Compound; Case; Functional; Widest Cl–Y–N angle [degrees]
gaseous YCl3(py); name: trichloro(pyridine)yttrium; ωB97X-D3(BJ); 100